DFT results

[GGA-PBE] Be2H7O8P3 (P1): calculated density = 1.24 g/cm³, signed distance to the hull of all other phases (positive above) = 37 meV atom⁻¹, cohesion energy = 4.41 eV atom⁻¹
[r2SCAN+U] KV3O5 (P-1): calculated density = 4.19 g/cm³